Compound & Space group & Case & Method & Remark & E$_{vac}$ − E$_F$ [eV] \\
\hline
CrCo2 & Cmcm & (010) surface, 12.8 Å film & r2SCAN & doubtful & 4.86 \\